* Ta2MoCN2 (Pm): PET-OMat-S (machine-learned potential) volume 11 Å³/atom
* wollastonite (CaO$_{3}$Si) (P$\bar{1}$, No. 2), B replacing Si (B$_\text{Si}$) (site 2 of 3), sublattice concentration 1/6: r2SCAN+rVV10 net spin moment of the cell 1 μB, largest spin moment on one atom 0.471 μB
* CGeHfW (R3m, No. 160), O replacing C (O$_\text{C}$), sublattice concentration 1/7: DFT-LDA density of states within about 0.4 eV of the Fermi level 0.487 states/eV per atom
* GeSe$_{4}$Sn (P2/m, No. 10), two-dimensional (2D) nanosheet, thickness of 3 layers: PBE+D3(BJ) (remark: doubtful) density of states within about 0.2 eV of the Fermi level 0.108 states/eV per atom
* MnNiSeTe(11$\bar{2}$0) (P3m1, No. 156), 7.8 Å slab: DFT (PBE) (remark: doubtful) work function 4.8 eV
* MoN$_{2}$W(100) (Imm2, No. 44), 7.1 Å slab: rev-vdW-DF2 density of states within about 0.2 eV of the Fermi level 0.638 states/eV per atom
* HfO$_{2}$S$_{2}$Zr (Cmmm, No. 65): DFT-LDA calculated band gap 0.0 eV
* AlAs$_{5}$Ga$_{5}$P (Pm, No. 6), Zn replacing Ga (Zn$_\text{Ga}$) (site 1 of 5), sublattice concentration 1/10: r2SCAN meta-GGA (remark: doubtful: it includes the strain energy of another functional's geometry) substitution energy 0.8 eV
* PRh$_{2}$ (Fm$\bar{3}$m, No. 225): r2SCAN meta-GGA (remark: doubtful: it includes the strain energy of another functional's geometry) formation energy -0.8 eV/atom
* Ba3Al2Si2 (Immm): vdW-DF-cx (remark: doubtful: it includes the strain energy of another functional's geometry) formation energy -0.5 eV/atom
* TiS (P-6m2), (11-20) surface, 11.2 Å film: DFT-LDA calculated band gap 0.0 eV
* BaS$_{3}$Se(001) (P2$_{1}$/m, No. 11), 13.6 Å slab: SevenNet-l3i5 (machine-learned potential) surface energy 0.1 J/m2